Computed values

tetragonal MgHg$_{2}$CdSe$_{4}$ [I$\bar{4}$2m, no. 121], (001)-oriented surface, terminated by a half layer of Hg, with 2 Se beneath, from the bulk band edges / r2SCAN+rVV10 / electron affinity χ 5.14 eV
trigonal KScMo$_{2}$O$_{8}$ [P$\bar{3}$m1, no. 164], (10$\bar{1}$2)-oriented surface, terminated by a half layer of O, with a half layer of O and MoO$_{2}$ beneath, from the bulk band edges / HSE06 / electron affinity χ 3.61 eV
orthorhombic Mg$_{2}$GaVN$_{4}$ [Pmn2$_{1}$, no. 31], (100)-oriented surface, terminated by a half layer of Mg$_{2}$N$_{2}$, with GaVN$_{2}$, Mg$_{2}$N$_{2}$ and GaVN$_{2}$ beneath, from the bulk band edges / r²SCAN / electron affinity χ 2.13 eV
rhombohedral Sr$_{4}$PtO$_{6}$ [R$\bar{3}$c, no. 167], (10$\bar{1}$1)-oriented surface, Sr-terminated, with O beneath, from the bulk band edges / HSE06 / electron affinity χ 0.70 eV
triclinic AgAuF$_{5}$ [P$\bar{1}$, no. 2], (011)-oriented surface, F-terminated, with F and AgAuF beneath, from the bulk band edges / r²SCAN / electron affinity χ 7.48 eV
monoclinic GaAlTe$_{3}$ [Cc, no. 9], (010)-oriented surface, AlTe$_{2}$-terminated, with Te beneath, from the bulk band edges / r2SCAN+rVV10 / electron affinity χ 4.12 eV
orthorhombic HgCdS$_{2}$ [Pna2$_{1}$, no. 33], (110)-oriented surface, HgS-terminated, with HgS beneath, from the bulk band edges / r2SCAN+rVV10 / electron affinity χ 4.91 eV
cubic BaTiO$_{3}$ [Pm$\bar{3}$m, no. 221], (100)-oriented surface, terminated by a half layer of TiO$_{2}$, with BaO beneath, from the bulk band edges / r²SCAN / electron affinity χ 3.94 eV [experiment: BaTiO3 (P4mm): electron affinity 3.82 eV]
hexagonal Ce$_{3}$BeCrS$_{7}$ [P6$_{3}$, no. 173], (10$\bar{1}$0)-oriented surface, terminated by a half layer of Cr, with S, S and S beneath, from the bulk band edges / r²SCAN / electron affinity χ 3.73 eV
monoclinic Sr$_{6}$Co$_{5}$O$_{15}$ [C2, no. 5], (001)-oriented surface, O-terminated, with SrCo beneath, from the bulk band edges / r2SCAN+U / electron affinity χ 3.08 eV
orthorhombic Ca$_{2}$SiS$_{4}$ [Pnma, no. 62], (010)-oriented surface, terminated by a half layer of Ca, with S beneath, from the bulk band edges / r²SCAN / electron affinity χ 1.79 eV
orthorhombic Ba$_{4}$InIrO$_{8}$ [Cmmm, no. 65], (041)-oriented surface, BaO-terminated, with 2 O beneath, from the bulk band edges / HSE06 / electron affinity χ 2.37 eV
corundum-type Mg$_{4}$Ta$_{2}$O$_{9}$, (10$\bar{1}$0)-oriented surface, Mg$_{2}$O$_{2}$-terminated, with O beneath, from the bulk band edges / r²SCAN / electron affinity χ 1.53 eV
half-Heusler GdPtSb, (111)-oriented surface, Sb-terminated, with Pt beneath, from the bulk band edges / HSE06 / electron affinity χ 4.29 eV
monoclinic BaSi$_{7}$N$_{10}$ [Pc, no. 7], (10$\bar{1}$)-oriented surface, terminated by a half layer of Si, with N beneath, from the bulk band edges / HSE06 / electron affinity χ 1.77 eV
tetragonal In$_{2}$MoO$_{6}$ [P4$_{2}$/mnm, no. 136], (101)-oriented surface, InO-terminated, with O beneath, from the bulk band edges / r²SCAN / electron affinity χ 6.11 eV